HSE06 ΔSCF on r2SCAN+rVV10 geometries gives a C atom (bonded to 2 N, and to Si of the surface) of intact adsorbed 1,3-dimethylimidazol-2-ylidene on a-SiO2 (4.1 F/nm²) (coverage 0.69 per nm²) (remark: its lab check passed, but had no case like this; one small patch, and a learned potential made the glass; the surface is metastable, as it has a lower form) a C 1s binding energy (referenced to the vacuum level of the adsorbate-free surface, calibrated to one measured line) of 292.45 eV.
PBEsol ΔSCF on r2SCAN+rVV10 geometries gives a C atom (bonded to 3 H and C; 2.0 Å above the adsorbate-free surface's top heavy atom; one of 2 alike) of intact adsorbed AlEt3 on bare (0001) face of beta-Si3N4 (coverage 0.67 per nm²) (remark: its lab check passed, but had no case like this; the surface is metastable, as it has a lower form; at best metastable, as a reacted form is lower) a C 1s binding energy (referenced to the vacuum level of the adsorbate-free surface, calibrated to one measured line) of 290.83 eV.
HSE06 ΔSCF on r2SCAN+rVV10 geometries gives a C atom (in a molecule with no bond to the surface; bonded to 3 C) of intact adsorbed benzaldehyde on hydroxylated alpha-phase Al2O3 (0001) with 15.3 × 10¹⁴ bridging OH groups per cm² (coverage 0.73 per nm²) (remark: its lab check passed, but had no case like this; less sure, as electrons probably drifted into a level that the hole pulls down) a C 1s binding energy (referenced to the vacuum level of the adsorbate-free surface, calibrated to one measured line) of 289.82 eV.
HSE06 ΔSCF on r2SCAN+rVV10 geometries predicts that a C atom (bonded to 3 F and C) of intact adsorbed CF3COOH on bare (-111) surface of monoclinic HfO2 (coverage 0.76 per nm²) (remark: its lab check passed, but had no case like this; at best metastable, as a reacted form is lower; a bond of the surface opens) has a C 1s binding energy (referenced to the vacuum level of the adsorbate-free surface, calibrated to one measured line) of 297.28 eV.
HSE06 ΔSCF on r2SCAN+rVV10 geometries predicts that a C atom (bonded to H, 2 C and Zr; one of 2 alike) of intact adsorbed ZrCp(NMe2)3 on hydroxyl-covered monoclinic ZrO2(-111) with a bridging OH density of 4.5 × 10¹⁴ cm⁻² (coverage 0.75 per nm²) (remark: its lab check passed, but had no case like this; partly dissociated, with a bond stretched by over 18%; a bond of the surface opens) has a C 1s binding energy (referenced to the vacuum level of the adsorbate-free surface, calibrated to one measured line) of 288.32 eV.
PBEsol ΔSCF on r2SCAN+rVV10 geometries predicts that a C atom (bonded to 3 H and C; one of 2 alike) of intact adsorbed AlMe2(OiPr) on TiN(111) with a complete NH monolayer at the would-be N positions (coverage 1.08 per nm²) (remark: its lab check passed, but had no case like this; an idealized termination; the hole is probably overscreened in this small cell) has a C 1s core-level binding energy relative to EF (calibrated against one experimental peak) of 285.52 eV.
RPBE ΔSCF on r2SCAN+rVV10 geometries predicts that a C atom (in C6H14N; bonded to 3 H and C; one of 4 alike) of the adsorbed product of the step SiH3(NiPr2) → SiH3* + NiPr2* on pristine W(110) (coverage 0.88 per nm²) (remark: its lab check passed, but had no case like this; the product may have lower forms) has a C 1s core-level binding energy relative to EF (calibrated against one experimental peak) of 284.55 eV.